First-principles data

Formula, Symmetry, Method, Remark, Enthalpy of mixing ΔH_mix from the P-6m2 end members Cu6AuSn and Pd6AuSn [meV/atom]
CuPd5AuSn, Amm2, mBEEF, doubtful: it includes the strain energy of another functional's geometry, -55.21